Computed values

At the r2SCAN molecular dynamics level, one impact of a neutral 25 eV Ar atom on bare Al2O3(0001) in the α phase (incident along the normal, on a line that passes 0.74 Å from O 0.1 Å below the top and 1.36 Å from Al at the top, slab at 0 K, depths below the host's highest atom, negative above it) (remark: one trajectory, not a mean) shows a depth of the projectile (at 1.2 fs) of -3.62 Å, a depth of the projectile (at 7.1 fs) of -2.97 Å, a depth of the projectile (at 13 fs) of -2.32 Å, a depth of the projectile (at 18.9 fs) of -1.68 Å, a depth of the projectile (at 26.5 fs) of -1.01 Å and a depth of the projectile (at 43.7 fs) of -0.52 Å.

At the r2SCAN molecular dynamics level, one impact of a neutral 50 eV Ar atom on bare Si(111), with adatoms and rest atoms (2×2) (perpendicular incidence, path 1.28 Å from one Si lying 1.3 Å below the top and 1.35 Å from a second Si lying 1.8 Å below the top, slab temperature 0 K, depths referenced to the highest host atom, positive downward) (remark: one trajectory, not a mean) shows a depth of the projectile (at 0.8 fs) of -2.27 Å, a depth of the projectile (at 5 fs) of -1.62 Å, a depth of the projectile (at 9.2 fs) of -0.97 Å, a depth of the projectile (at 13.5 fs) of -0.32 Å, a depth of the projectile (at 17.9 fs) of 0.32 Å and a depth of the projectile (at 20.9 fs) of 0.70 Å.